First-principles data

compound & case & functional & remark & bond distance R(Mo–O) [angstrom] & min. Mo-Mo bond distance [angstrom] & longest Mo–Mo bond [angstrom] & substrate–adsorbate bond distance d(Mo–Cl) [angstrom] \\
\hline
(110) surface of molybdenum with a 2×1 superstructure of oxygen in threefold hollows at half-monolayer coverage & surface Mo atom (bonded to O and 10 Mo, and to Cl of the adsorbate; 1.1 Å below the adsorbate-free surface's top heavy atom; one of 2 alike) beside intact adsorbed MoCl5, coverage 0.89 per nm² & r²SCAN+rVV10 & partly dissociated, with a bond stretched by over 18%; at best metastable, as a reacted form is lower & 2.07 & 2.62 & 3.22 & 2.65 \\